Relaxed structures from a DFT study of Al on Si's site next to Se on Si's site in Si (Fd-3m)

They can include metastable forms and reference structures, such as a clean host or a free molecule. Learned potentials proposed many of the starting structures, and made any amorphous part.

A periodic cell (AlSeSi254, charge +1), relaxed in HSE06:
256
Lattice="-10.8781 10.8781 10.8781 10.8781 -10.8781 10.8781 10.8781 10.8781 -10.8781" pbc="T T T"
Si 9.518 9.519 -9.519
Si 10.882 8.163 -8.16
Si 8.159 10.876 -8.158
Si 9.527 6.809 -6.798
Si 6.8 9.518 -6.797
Si 5.439 5.444 -5.435
Si 10.877 5.439 -5.44
Si 8.161 8.159 -5.436
Si 13.596 8.156 -5.447
Si 8.158 13.596 -5.439
Si 4.078 4.09 -4.068
Si 9.521 4.083 -4.076
Si 6.799 6.803 -4.076
Si 12.238 6.8 -4.084
Si 4.078 9.517 -4.079
Si 9.518 9.524 -4.077
Si 6.788 12.239 -4.089
Si 5.439 2.724 -2.715
Si 10.877 2.718 -2.719
Si 2.72 5.447 -2.712
Si 8.157 5.44 -2.719
Si 13.587 5.427 -2.731
Si 5.437 8.16 -2.718
Si 10.877 8.15 -2.719
Si 2.721 10.878 -2.72
Si 8.142 10.879 -2.732
Si 5.438 13.6 -2.722
Si 2.718 16.305 -2.703
Si 4.079 1.361 -1.359
Si 1.361 4.077 -1.363
Si 6.799 4.082 -1.356
Si 12.238 4.074 -1.358
Si 17.684 4.07 -1.367
Si 4.079 6.803 -1.355
Si 9.512 6.802 -1.356
Si 1.363 9.517 -1.361
Si 6.795 9.52 -1.36
Si 4.079 12.239 -1.361
Si 9.492 12.243 -1.382
Si 4.077 17.676 -1.356
Si 1.358 20.396 -1.359
Si 9.527 1.36 -1.349
Si 1.359 14.948 -1.349
Si 13.529 8.073 -0.085
Si -0.001 0 0
Si 5.439 0.002 0
Si 10.882 -0.002 0.005
Si 16.313 -0.003 0.004
Si 2.719 2.72 0
Si 8.161 2.722 0.001
Si 13.596 2.711 -0.002
Si 19.039 2.714 0
Si 0.005 5.436 0
Si 5.437 5.44 0.001
Si 10.877 5.439 -0.008
Si 16.318 5.416 -0.001
Si 2.722 8.162 0.004
Si 8.153 8.161 0.003
Si 0.008 10.879 -0.002
Si 5.438 10.88 0
Si 10.839 10.898 -0.013
Si 2.721 13.593 0.005
Si 2.717 19.037 0.001
Si 4.076 -1.357 1.359
Si 9.518 -1.361 1.361
Si 14.955 -1.361 1.362
Si 1.358 1.361 1.358
Si 6.8 1.361 1.36
Si 12.238 1.356 1.364
Si 17.678 1.356 1.359
Si -1.356 4.074 1.355
Si 4.078 4.079 1.359
Si 9.518 4.081 1.365
Si 14.956 4.065 1.361
Si 1.363 6.797 1.359
Si 6.795 6.798 1.361
Si 12.218 6.79 1.398
Si -1.345 9.519 1.361
Si 4.08 9.521 1.362
Si 9.511 9.52 1.362
Si 1.363 12.237 1.364
Si 6.797 12.239 1.359
Si -1.362 14.957 1.366
Si 4.08 14.957 1.361
Si 1.358 17.675 1.36
Si 5.435 -2.716 2.717
Si 10.877 -2.72 2.72
Si 16.317 -2.719 2.722
Si 2.717 0.001 2.717
Si 8.159 0 2.718
Si 13.595 -0.003 2.721
Si 0.001 2.718 2.721
Si 5.434 2.715 2.718
Si 10.877 2.717 2.72
Si 16.318 2.711 2.721
Si -2.708 5.427 2.73
Si 2.721 5.438 2.72
Si 8.142 5.426 2.721
Si 13.596 5.419 2.72
Si 10.839 8.145 2.74
Si 0.008 8.157 2.721
Si 5.438 8.158 2.722
Si -2.7 10.878 2.72
Si 2.722 10.88 2.721
Si 8.155 10.881 2.722
Si 0.002 13.599 2.72
Si 5.439 13.598 2.72
Si -2.708 16.333 2.721
Si 2.719 16.317 2.718
Si 14.958 -4.079 4.081
Si 1.36 -1.356 4.076
Si 6.8 -1.361 4.076
Si 12.236 -1.362 4.08
Si -1.362 1.36 4.078
Si 4.075 1.359 4.076
Si 9.516 1.358 4.08
Si 14.953 1.356 4.079
Si 1.359 4.081 4.078
Si 6.788 4.07 4.08
Si 12.229 4.073 4.088
Si 17.675 4.074 4.079
Si -1.355 6.8 4.079
Si 4.079 6.797 4.081
Si 9.492 6.776 4.084
Si 14.919 6.79 4.099
Si 12.195 9.448 4.122
Si 1.363 9.522 4.079
Si 6.797 9.518 4.081
Si -4.071 9.556 4.099
Si -1.354 12.246 4.088
Si 4.081 12.239 4.081
Si -4.057 14.983 4.084
Si 1.361 14.959 4.08
Si 8.161 -2.72 5.434
Si 13.597 -2.72 5.44
Si -0.001 0 5.437
Si 5.44 0.001 5.431
Si 10.879 0.001 5.438
Si 16.312 -0.002 5.435
Si 2.719 2.72 5.437
Si 8.158 2.72 5.438
Si 13.597 2.717 5.44
Si -5.431 5.439 5.44
Si 0.001 5.439 5.44
Si 5.438 5.436 5.442
Si 10.872 5.437 5.445
Si -2.72 8.15 5.44
Si 2.721 8.163 5.435
Si 8.154 8.158 5.444
Si 0.002 10.878 5.44
Si 5.439 10.878 5.44
Si 10.869 10.865 5.449
Si -2.718 13.603 5.445
Si 2.718 13.596 5.438
Si 5.439 16.314 5.434
Si 13.577 8.145 5.478
Si -5.426 10.898 5.478
Si 6.806 -4.087 6.789
Si 12.239 -4.083 6.796
Si 4.078 -1.359 6.784
Si 9.523 -1.365 6.794
Si 1.351 1.368 6.793
Si 6.797 1.359 6.794
Si 12.237 1.358 6.801
Si -1.364 4.082 6.796
Si 4.073 4.079 6.801
Si 9.515 4.076 6.802
Si 14.951 4.081 6.799
Si -4.083 6.802 6.805
Si 1.359 6.809 6.79
Si 6.794 6.798 6.802
Si 12.233 6.776 6.825
Si -6.801 9.52 6.806
Si -1.362 9.524 6.799
Si 4.08 9.519 6.799
Si 9.507 9.519 6.81
Si -4.057 12.242 6.825
Si 1.361 12.238 6.801
Si 6.802 12.236 6.796
Si 4.084 14.953 6.794
Si 5.44 -2.721 8.136
Si 2.718 0 8.139
Si 8.17 0.01 8.147
Si 2.718 5.455 8.147
Si 8.163 -5.444 8.154
Si 10.883 -2.72 8.156
Si -0.006 2.725 8.157
Si 5.447 2.72 8.159
Si 10.879 2.72 8.159
Si -2.721 5.439 8.16
Si 8.158 5.44 8.159
Si -5.442 8.161 8.164
Si -0.003 8.159 8.156
Si 5.437 8.16 8.16
Si 10.873 8.158 8.164
Si -8.162 10.881 8.162
Si -2.708 10.879 8.175
Si 2.719 10.876 8.158
Si 8.151 10.877 8.166
Si 5.439 13.592 8.156
Si 4.106 -4.107 9.491
Si 9.528 -4.087 9.511
Si 6.826 -1.388 9.491
Si 1.34 -1.322 9.51
Si 4.041 1.38 9.509
Si 9.523 1.359 9.52
Si -4.084 4.082 9.518
Si 1.355 4.105 9.496
Si 6.795 4.085 9.522
Si -1.363 6.803 9.518
Si 4.077 6.802 9.518
Si 9.515 6.798 9.523
Si -4.079 9.52 9.522
Si 1.358 9.518 9.517
Si 6.794 9.518 9.523
Si 4.08 12.234 9.517
Si 5.525 0.069 10.792
Si 8.181 -2.721 10.877
Si -2.725 2.724 10.878
Si 8.158 2.72 10.87
Si 2.699 2.758 10.865
Si -5.441 5.44 10.88
Si -0.005 5.444 10.878
Si 5.436 5.444 10.881
Si 10.875 5.436 10.879
Si -2.722 8.16 10.88
Si 2.717 8.159 10.878
Si 8.157 8.16 10.88
Si 6.826 -4.107 12.21
Se 4.128 -1.409 12.189
Si 1.317 1.402 12.168
Si -1.371 4.09 12.239
Si 4.077 4.086 12.24
Si -4.084 6.803 12.238
Si 1.358 6.8 12.238
Si 6.799 6.802 12.24
Si 6.807 1.379 12.276
Si -0.01 2.729 13.585
Si 5.452 2.758 13.618
Si -2.728 5.447 13.597
Si 2.716 5.442 13.6
Si 5.525 -2.806 13.667
Al 2.64 0.078 13.677
Si -1.352 1.355 14.953
Si 4.149 1.402 15
Si -4.076 4.077 14.956
Si 1.363 4.071 14.954
Si -6.798 6.797 14.954
Si -1.358 6.795 14.956
Si -2.715 2.715 16.313
Si 2.732 2.729 16.327
Si 0.004 5.434 16.313
Si 1.364 1.356 17.669
Si -1.355 4.074 17.672
Si 0.004 2.715 19.032
Si -1.358 1.358 20.393

A periodic cell (AlSeSi254, net moment 1 μB), relaxed in HSE06:
256
Lattice="-10.8781 10.8781 10.8781 10.8781 -10.8781 10.8781 10.8781 10.8781 -10.8781" pbc="T T T"
Si 10.879 8.16 -8.161
Si 8.158 10.877 -8.16
Si 9.521 6.802 -6.799
Si 6.798 9.519 -6.8
Si 8.156 8.158 -5.441
Si 13.593 8.16 -5.44
Si 10.879 10.874 -5.44
Si 5.461 16.293 -5.436
Si 4.081 4.087 -4.074
Si 6.796 6.799 -4.081
Si 12.236 6.797 -4.082
Si 9.516 9.517 -4.082
Si 6.796 12.237 -4.083
Si 4.081 14.954 -4.076
Si 16.313 2.72 -2.717
Si 2.716 5.446 -2.713
Si 8.155 5.436 -2.723
Si 13.594 5.432 -2.726
Si 5.428 8.159 -2.728
Si 10.871 8.152 -2.725
Si 2.718 10.879 -2.72
Si 8.152 10.875 -2.726
Si 5.439 13.594 -2.717
Si 2.718 16.311 -2.714
Si 4.077 1.358 -1.358
Si 9.521 1.359 -1.357
Si 14.956 1.359 -1.358
Si 20.392 1.362 -1.356
Si 6.796 4.077 -1.36
Si 12.237 4.064 -1.374
Si 4.078 6.802 -1.357
Si 9.513 6.794 -1.362
Si 14.959 6.793 -1.367
Si 1.359 9.519 -1.359
Si 6.783 9.518 -1.374
Si 12.233 9.514 -1.37
Si 4.078 12.237 -1.358
Si 9.512 12.24 -1.367
Si 1.361 14.953 -1.356
Si 4.081 17.673 -1.356
Si 1.358 20.396 -1.36
Si 1.359 4.094 -1.344
Si -0.001 0 -0.001
Si 5.439 -0.001 0.002
Si 10.88 0 0.003
Si 16.314 0 0.003
Si 2.718 2.72 0.002
Si 8.156 2.716 -0.001
Si 13.596 2.718 0
Si 0 5.448 0.01
Si 5.435 5.437 -0.001
Si 10.875 5.415 -0.022
Si 16.314 5.439 0.003
Si 13.568 8.129 -0.017
Si 2.719 8.161 0.003
Si 8.134 8.156 -0.022
Si 10.848 10.849 -0.016
Si 0.001 10.88 0
Si 5.437 10.877 0
Si 2.719 13.595 0.003
Si 8.158 13.595 0.003
Si 12.217 6.765 1.343
Si 9.484 9.498 1.343
Si 4.077 -1.36 1.359
Si 9.523 -1.358 1.366
Si 14.955 -1.358 1.361
Si 1.359 1.358 1.359
Si 6.797 1.359 1.361
Si 12.237 1.36 1.361
Si 17.675 1.359 1.361
Si -1.357 4.077 1.361
Si 4.078 4.078 1.361
Si 9.514 4.076 1.358
Si 14.955 4.078 1.362
Si 1.36 6.804 1.366
Si 6.795 6.795 1.358
Si -1.357 9.518 1.36
Si 4.079 9.518 1.361
Si 1.361 12.236 1.362
Si 6.797 12.236 1.362
Si -1.358 14.959 1.358
Si 4.078 14.956 1.361
Si 1.359 17.677 1.358
Si 5.436 -2.717 2.72
Si 10.879 -2.718 2.724
Si 16.317 -2.718 2.718
Si 2.718 -0.001 2.718
Si 8.158 0.001 2.721
Si 13.597 0.001 2.72
Si 0.002 2.717 2.72
Si 5.436 2.717 2.72
Si 10.877 2.72 2.719
Si 16.317 2.718 2.72
Si -2.713 5.432 2.722
Si 2.72 5.439 2.721
Si 8.152 5.433 2.72
Si 13.597 5.438 2.72
Si 10.85 8.131 2.654
Si 0.001 8.16 2.724
Si 5.439 8.158 2.719
Si -2.715 10.876 2.722
Si 2.72 10.877 2.72
Si 8.157 10.877 2.72
Si 0.001 13.598 2.718
Si 5.437 13.598 2.72
Si -2.714 16.323 2.717
Si 2.718 16.318 2.719
Si 4.073 -4.074 4.078
Si 9.516 -4.076 4.08
Si 14.957 -4.076 4.079
Si 1.359 -1.36 4.077
Si 6.798 -1.359 4.079
Si 12.237 -1.358 4.079
Si -1.355 1.354 4.078
Si 4.077 1.358 4.078
Si 9.517 1.361 4.08
Si 14.955 1.36 4.079
Si -4.065 4.064 4.08
Si 1.36 4.079 4.079
Si 6.794 4.075 4.077
Si 12.236 4.08 4.08
Si -1.358 6.797 4.08
Si 4.08 6.798 4.08
Si 9.518 6.799 4.06
Si 14.974 6.765 4.099
Si -4.069 9.514 4.084
Si 1.361 9.518 4.079
Si 6.799 9.517 4.08
Al 12.205 9.486 4.112
Si -1.357 12.238 4.079
Si 4.079 12.236 4.079
Si 9.484 12.255 4.099
Si -4.069 14.968 4.086
Si 1.359 14.957 4.078
Si 5.428 -5.43 5.439
Si 10.871 -5.433 5.446
Si 16.314 -5.437 5.438
Si 8.156 -2.718 5.44
Si 13.593 -2.718 5.437
Si 5.439 0.002 5.438
Si 10.879 0.002 5.438
Si 16.314 0 5.437
Si -2.711 2.709 5.439
Si 2.721 2.72 5.438
Si 8.16 2.724 5.439
Si 13.597 2.72 5.44
Si 0.001 5.437 5.44
Si 5.443 5.441 5.439
Si 10.884 5.453 5.433
Si -2.715 8.152 5.446
Si 2.721 8.16 5.438
Si 8.172 8.164 5.433
Si 0.001 10.874 5.437
Si 5.439 10.878 5.44
Si -2.718 13.595 5.438
Si 2.719 13.595 5.436
Si 8.133 13.62 5.442
Si -0.001 16.315 5.437
Si -5.424 10.849 5.469
Si 9.513 -6.796 6.804
Si 6.796 -4.078 6.798
Si 12.236 -4.077 6.801
Si 4.079 -1.36 6.795
Si 9.521 -1.36 6.796
Si 14.951 -1.359 6.794
Si 1.359 1.36 6.795
Si 6.8 1.362 6.797
Si 12.237 1.361 6.799
Si -1.359 4.077 6.798
Si 4.081 4.081 6.797
Si 9.524 4.088 6.793
Si -4.077 6.794 6.804
Si 1.359 6.802 6.796
Si 6.807 6.805 6.793
Si 12.256 6.799 6.799
Si -6.782 9.498 6.832
Si -1.358 9.517 6.801
Si 4.08 9.518 6.799
Si 9.518 9.537 6.799
Si -4.073 12.24 6.804
Si 1.36 12.232 6.794
Si 6.795 12.24 6.803
Si -1.36 14.955 6.798
Si 4.078 14.955 6.795
Si 10.883 8.165 8.145
Si -0.001 13.587 8.15
Si 10.875 -8.136 8.183
Si 8.155 -5.435 8.162
Si 5.436 -2.719 8.156
Si 10.877 -2.718 8.16
Si 2.717 -0.002 8.153
Si 8.164 0.003 8.152
Si 0 2.717 8.156
Si 5.441 2.722 8.157
Si 10.878 2.724 8.157
Si -2.716 5.436 8.162
Si 2.722 5.445 8.152
Si 8.161 5.442 8.155
Si -5.417 8.156 8.183
Si 0.001 8.158 8.16
Si 5.443 8.159 8.157
Si -8.16 10.878 8.16
Si -2.714 10.875 8.165
Si 2.72 10.877 8.158
Si 8.152 10.877 8.164
Si -5.443 13.595 8.159
Si 6.796 -6.798 9.521
Si 9.518 -4.078 9.52
Si 6.809 -1.366 9.508
Si 4.077 1.358 9.512
Si 9.52 1.362 9.516
Si -4.079 4.077 9.521
Si 1.353 4.09 9.508
Si 6.8 4.081 9.516
Si -1.359 6.799 9.521
Si 4.081 6.801 9.516
Si 9.524 6.805 9.51
Si -4.065 9.518 9.534
Si 1.36 9.519 9.519
Si 6.794 9.52 9.522
Si 8.156 -8.158 10.881
Si 8.161 -2.719 10.88
Si 5.461 0.009 10.856
Si 2.728 2.742 10.856
Si 8.16 2.722 10.876
Si -5.439 5.437 10.881
Si 0 5.442 10.88
Si 5.441 5.441 10.876
Si 10.878 5.441 10.874
Si -8.159 8.158 10.877
Si -2.711 8.159 10.888
Si 2.721 8.16 10.878
Si 8.16 8.159 10.874
Si 4.182 -1.476 12.134
Si 1.244 1.462 12.136
Si 6.805 -4.085 12.236
Si 6.805 1.358 12.24
Si -1.366 4.086 12.236
Si 4.077 4.086 12.239
Si -4.082 6.802 12.239
Si 1.359 6.802 12.238
Si 6.8 6.801 12.236
Si 9.517 9.518 12.236
Se 2.798 0.079 13.518
Si 5.455 -2.749 13.627
Si -0.03 2.736 13.627
Si 5.461 2.742 13.589
Si -2.727 5.446 13.6
Si 2.717 5.444 13.6
Si -4.095 4.094 14.958
Si 1.355 4.09 14.962
Si 4.181 1.463 15.073
Si 2.785 -2.747 16.344
Si -0.028 0.066 16.345
Si 2.69 2.736 16.347
Si 1.339 1.377 17.711

A periodic cell (AlSeSi254, charge +1), relaxed in DD-r2SCAN (8.5% exact exchange):
256
Lattice="-10.8755 10.8755 10.8755 10.8755 -10.8755 10.8755 10.8755 10.8755 -10.8755" pbc="T T T"
Si 9.516 9.517 -9.517
Si 10.879 8.161 -8.159
Si 8.157 10.874 -8.156
Si 9.525 6.808 -6.796
Si 6.798 9.516 -6.796
Si 5.438 5.442 -5.433
Si 10.875 5.438 -5.439
Si 8.159 8.157 -5.435
Si 13.593 8.155 -5.446
Si 8.156 13.593 -5.437
Si 4.077 4.089 -4.067
Si 9.519 4.082 -4.075
Si 6.797 6.801 -4.076
Si 12.235 6.799 -4.084
Si 4.077 9.515 -4.078
Si 9.515 9.522 -4.076
Si 6.786 12.235 -4.087
Si 5.438 2.723 -2.714
Si 10.875 2.717 -2.718
Si 2.719 5.445 -2.711
Si 8.155 5.438 -2.718
Si 13.584 5.426 -2.731
Si 10.874 8.148 -2.719
Si 5.436 8.158 -2.717
Si 2.72 10.876 -2.719
Si 8.14 10.877 -2.731
Si 5.437 13.597 -2.722
Si 2.717 16.301 -2.703
Si 4.078 1.361 -1.358
Si 6.797 4.081 -1.355
Si 12.235 4.073 -1.358
Si 4.078 6.802 -1.355
Si 9.51 6.8 -1.356
Si 1.363 9.515 -1.361
Si 6.793 9.517 -1.36
Si 4.078 12.236 -1.36
Si 9.49 12.239 -1.381
Si 4.076 17.672 -1.356
Si 1.358 20.391 -1.358
Si 9.525 1.36 -1.349
Si 1.358 14.945 -1.349
Si 13.522 8.069 -0.088
Si -0.001 0 0
Si 5.437 0.002 0
Si 10.879 -0.002 0.005
Si 16.309 -0.003 0.004
Si 2.718 2.719 0
Si 8.159 2.721 0
Si 13.593 2.711 -0.002
Si 19.035 2.714 0
Si 0.005 5.435 0
Si 5.436 5.439 0.001
Si 10.874 5.437 -0.008
Si 16.313 5.415 0
Si 2.721 8.16 0.004
Si 8.151 8.159 0.003
Si 0.007 10.877 -0.002
Si 5.437 10.878 0
Si 10.837 10.895 -0.013
Si 2.721 13.59 0.005
Si 2.716 19.032 0
Si 4.075 -1.357 1.358
Si 9.516 -1.36 1.361
Si 14.951 -1.361 1.362
Si 1.358 1.36 1.357
Si 6.798 1.361 1.36
Si 12.235 1.356 1.363
Si 17.673 1.355 1.358
Si -1.355 4.073 1.355
Si 4.077 4.078 1.359
Si 9.515 4.08 1.365
Si 14.953 4.064 1.36
Si 1.363 6.796 1.358
Si 6.793 6.796 1.361
Si 12.215 6.788 1.397
Si -1.345 9.517 1.36
Si 4.079 9.518 1.362
Si 9.509 9.517 1.361
Si 1.362 12.234 1.363
Si 6.796 12.236 1.359
Si -1.362 14.954 1.365
Si 4.079 14.953 1.361
Si 1.358 17.671 1.36
Si 5.434 -2.716 2.717
Si 10.874 -2.719 2.719
Si 16.313 -2.719 2.721
Si 2.717 0.002 2.716
Si 8.157 0 2.717
Si 13.592 -0.003 2.721
Si 0.001 2.717 2.72
Si 5.432 2.715 2.717
Si 10.874 2.716 2.719
Si 16.315 2.711 2.72
Si -2.707 5.426 2.729
Si 2.72 5.437 2.719
Si 8.14 5.426 2.72
Si 13.593 5.418 2.719
Si 10.837 8.143 2.739
Si 0.007 8.155 2.72
Si 5.437 8.157 2.721
Si -2.7 10.876 2.72
Si 2.721 10.877 2.721
Si 8.153 10.878 2.722
Si 0.002 13.595 2.719
Si 5.438 13.595 2.719
Si -2.707 16.329 2.72
Si 2.718 16.313 2.717
Si 14.954 -4.077 4.08
Si 1.36 -1.356 4.075
Si 6.798 -1.361 4.074
Si 12.234 -1.362 4.079
Si -1.361 1.36 4.077
Si 4.074 1.359 4.075
Si 9.514 1.358 4.079
Si 14.95 1.356 4.078
Si 1.359 4.08 4.077
Si 6.786 4.069 4.079
Si 12.226 4.072 4.087
Si 17.671 4.073 4.078
Si -1.355 6.799 4.078
Si 4.078 6.796 4.08
Si 9.49 6.775 4.083
Si 14.916 6.788 4.099
Si 12.193 9.447 4.12
Si 1.362 9.52 4.078
Si 6.796 9.516 4.08
Si -4.069 9.553 4.099
Si -1.354 12.243 4.087
Si 4.08 12.236 4.079
Si -4.057 14.979 4.083
Si 1.361 14.955 4.079
Si 8.159 -2.719 5.433
Si 13.594 -2.719 5.439
Si -0.001 0 5.436
Si 5.439 0.001 5.43
Si 10.877 0.001 5.436
Si 16.308 -0.002 5.434
Si 2.718 2.72 5.436
Si 8.156 2.719 5.436
Si 13.594 2.716 5.439
Si -5.43 5.437 5.439
Si 0.001 5.438 5.438
Si 5.437 5.435 5.441
Si 10.87 5.436 5.443
Si -2.719 8.148 5.439
Si 2.721 8.161 5.434
Si 8.152 8.156 5.442
Si 0.002 10.875 5.439
Si 5.438 10.876 5.439
Si 10.866 10.863 5.447
Si -2.718 13.6 5.443
Si 2.717 13.593 5.436
Si 5.438 16.31 5.433
Si 13.574 8.143 5.476
Si -5.425 10.895 5.476
Si 6.804 -4.086 6.788
Si 12.236 -4.082 6.795
Si 4.077 -1.359 6.783
Si 9.521 -1.364 6.792
Si 1.351 1.368 6.791
Si 6.795 1.358 6.792
Si 12.234 1.358 6.799
Si -1.363 4.082 6.794
Si 4.072 4.078 6.799
Si 9.512 4.075 6.801
Si 14.948 4.08 6.798
Si -4.082 6.8 6.803
Si 1.358 6.808 6.788
Si 6.793 6.797 6.8
Si 12.23 6.775 6.823
Si -6.799 9.517 6.804
Si -1.362 9.522 6.798
Si 4.079 9.517 6.797
Si 9.505 9.517 6.808
Si -4.057 12.239 6.823
Si 1.361 12.235 6.799
Si 6.8 12.233 6.795
Si 4.083 14.949 6.792
Si 5.438 -2.72 8.135
Si 2.718 0 8.138
Si 8.168 0.01 8.145
Si 2.717 5.454 8.145
Si 8.16 -5.442 8.152
Si 10.88 -2.719 8.154
Si -0.006 2.724 8.155
Si 5.446 2.72 8.156
Si 10.877 2.719 8.157
Si -2.72 5.438 8.158
Si 8.156 5.439 8.157
Si -5.441 8.159 8.162
Si -0.003 8.157 8.154
Si 5.436 8.158 8.158
Si 10.871 8.156 8.161
Si -8.16 10.878 8.16
Si -2.708 10.877 8.173
Si 2.718 10.874 8.156
Si 8.149 10.875 8.164
Si 5.438 13.589 8.154
Si 6.804 -6.806 9.509
Si 12.236 -6.8 9.513
Si 4.104 -4.106 9.489
Si 9.525 -4.086 9.509
Si 6.824 -1.386 9.489
Si 1.339 -1.323 9.507
Si 4.041 1.379 9.507
Si 9.521 1.358 9.518
Si -4.083 4.081 9.516
Si 1.354 4.104 9.494
Si 6.794 4.084 9.519
Si -1.363 6.801 9.516
Si 4.076 6.801 9.516
Si 9.513 6.797 9.52
Si -4.078 9.518 9.52
Si 1.358 9.516 9.515
Si 6.792 9.516 9.521
Si 4.079 12.231 9.515
Si 5.525 0.072 10.788
Si 8.178 -2.72 10.875
Si -2.724 2.723 10.875
Si 8.157 2.72 10.867
Si 2.699 2.757 10.863
Si -5.44 5.439 10.877
Si -0.005 5.442 10.875
Si 5.435 5.443 10.878
Si 10.872 5.435 10.876
Si -2.721 8.158 10.877
Si 2.716 8.157 10.876
Si 8.155 8.158 10.877
Si 6.824 -4.106 12.209
Se 4.126 -1.407 12.187
Si 1.318 1.401 12.166
Si -1.371 4.089 12.236
Si 4.076 4.085 12.237
Si -4.083 6.802 12.235
Si 1.358 6.798 12.235
Si 6.797 6.801 12.237
Si 6.806 1.379 12.272
Si -0.009 2.728 13.582
Si 5.45 2.757 13.614
Si -2.727 5.445 13.594
Si 2.716 5.441 13.597
Si 5.525 -2.807 13.666
Al 2.642 0.076 13.67
Si -1.352 1.355 14.95
Si 1.363 4.07 14.95
Si 4.147 1.401 14.995
Si -4.075 4.076 14.952
Si -6.796 6.796 14.95
Si -1.357 6.794 14.953
Si -2.714 2.715 16.309
Si 2.731 2.728 16.322
Si 0.004 5.433 16.309
Si 1.363 1.355 17.665
Si -1.355 4.073 17.668
Si 0.004 2.715 19.027
Si -1.357 1.358 20.388
